Simulation summary

Crystal & Symmetry & Case & Method & Remark & Electron affinity [eV] & experiment \\
\hline
CdZn2S2Se & I-4m2 & (100) surface, 9.9 Å film & PBEsol & - & 4.1 & - \\
zirconium titanium oxide (ZrTi3O8) & Cmmm & (100) face, 9.7 Å thin film & HSE06 & - & 5.3 & - \\
cadmium mercury telluride (CdHgTe2) & P3m1 & (11-20) face, 4.6 Å thin film & PBEsol & - & 3.4 & - \\
In2GaAl2P5 & R3m & (11-20) surface, 6.0 Å film & PBEsol & - & 5.0 & - \\
hafnium tin oxide (HfSn3O8) & Cmmm & (010) face, 6.9 Å thin film & r2SCAN & - & 5.9 & - \\
gallium aluminum phosphide (Ga2AlP3) & P3m1 & (11-20) face, 3.9 Å thin film & HSE06@PBE & - & 3.5 & - \\
GaSe & P-6m2 & sheet, 4 layers & PBE+D3(BJ) & - & 4.1 & GaSe (phase not stated): electron affinity = 3.35 eV \\
CdZnCl2Br2 & Cm & atomically thin sheet, 2 ML & PBE+D3(BJ) & - & 3.9 & - \\
molybdenum tungsten sulfide (MoW3S8) & - & atomically thin sheet & HSEsol & - & 4.0 & - \\
LaSH & P4/nmm & (100) face, 12.2 Å thin film & r²SCAN+SOC & - & 2.9 & - \\
scandium aluminum nitride (Sc5AlN6) & P31m & (10-10) face, 5.4 Å thin film & r2SCAN & - & 1.9 & - \\
Sr2MgH6 & - & (10-10) film, about 9 Å thick (on the ordered crystal's own axes), with I for the outermost H & PBE & - & 3.1 & - \\
1T-HfS2 & P-3m1 & atomically thin sheet, 2 ML & optB88-vdW & - & 5.4 & - \\
zinc oxide (ZnO) & P42/mnm & (100) face, 11.1 Å thin film & WC & - & 4.7 & ZnO (hexagonal, P63mc): electron affinity = 4.57 eV \\
indium gallium selenide (InGaSe2) & P-3m1 & atomically thin sheet, 1-layer-thick film & revPBE+D3(BJ) & doubtful & 4.0 & - \\
CuPt-ordered GaAlAs2 & R3m & (11-20) face, 8.0 Å thin film & PBE & - & 4.0 & - \\